Simulation summary

| Crystal | Case | Method | Remark | Unrelaxed removal energy of neutral F (all atoms fixed) [eV] |
|---|---|---|---|---|
| initially clean asymmetric-dimer Si(100)-p(2×2) with HF added to a coverage of 1.7 × 10¹⁴ cm⁻² | recoil ejection of F from the surface, momentum imparted along the outward normal to the topmost atom, F, held to the surface by 1 F-Si bond, 1.18 nm² surface cell at 0 K | PBEsol on r2SCAN geometries | the same calculation in r2SCAN missed its lab check on differences between elements' cohesive energies | 6.16 |